First-principles data

Within GGA-PBEsol, H$_\text{i}^{0}$ in Al1 C2 Ta2 Zr1 (P6$_{3}$/mmc, hexagonal) (48-atom supercell, elemental reference states) is found to have a ΔE$_{f}$ of 0.08 eV.
Within rev-vdW-DF2, a neutral Mo vacancy (site 3 of 3) in WMo3N2 (P-4m2) (24-atom cell, from the pure elements) (remark: doubtful: it includes the strain energy of another functional's geometry) is found to have a ΔE$_{f}$ of 1.24 eV.
V$_\text{As}^{0}$ (site 4 of 4) in As4 Ga6 N1 Sb1 (Cm, monoclinic) (36-atom supercell, elemental reference states) was studied in PET-OMat-S (machine-learned potential), where its ΔE$_{f}$ equals 2.16 eV.
A neutral Al vacancy in Fe5Al2 (R-3m) (28-atom cell, Fe-rich) was studied in r²SCAN, where its ΔE$_{f}$ equals 1.63 eV.
V$_\text{Se}^{0}$ (site 8 of 8) in Se8 Sn2 Ti1 Zr1 (P3m1, trigonal) (48-atom supercell, elemental reference states) was studied in rVV10, where its ΔE$_{f}$ equals 3.22 eV.
A neutral N vacancy in Ti6NO (R-3) (32-atom cell, from the pure elements) was studied in HSE (remark: doubtful: it includes the strain energy of another functional's geometry), where its ΔE$_{f}$ equals 4.18 eV.
Within HSE, V$_\text{Zn}^{0}$ (site 1 of 3) in Pd1 Sr4 Zn3 (Pmm2, orthorhombic) (32-atom supercell, elemental reference states) (remark: doubtful: it includes the strain energy of another functional's geometry) is found to have a ΔE$_{f}$ of 0.64 eV.
Within optB88-vdW, V$_\text{O}^{0}$ in a sheet of Ca1 Cl2 O4 (28-atom supercell, elemental reference states) is found to have a ΔE$_{f}$ of 0.28 eV.
Rh$_\text{Ti}^{0}$ (next to 4 Pd, 1 Rh and 9 Ti) in Pd1 Rh1 Ti4 (P4/mmm, tetragonal) (54-atom supercell, elemental reference states) was studied in GGA-PBEsol, where its ΔE$_{f}$ equals 0.00 eV.
N$_\text{i}^{0}$ in Mg2 Rh1 (Cmcm, orthorhombic) (Mg-rich case, periodic cell with 36 atoms) was studied in GGA-PBEsol, where its ΔE$_{f}$ equals 0.10 eV.
Se$_\text{Mo}^{0}$ (site 2 of 2) in Mo2 Nb1 Se8 W1 (Cm, monoclinic) (24-atom supercell, elemental reference states) was studied in HSE (remark: doubtful: it includes the strain energy of another functional's geometry), where its ΔE$_{f}$ equals 5.46 eV.
A neutral As vacancy (site 2 of 3) in Ca2Pd3AuAs4 (P-4m2) (40-atom cell, from the pure elements) was studied in GGA-PBEsol (remark: doubtful: it relaxed to a cell whose proportions differ from the given one's by over 8%), where its ΔE$_{f}$ equals 1.21 eV.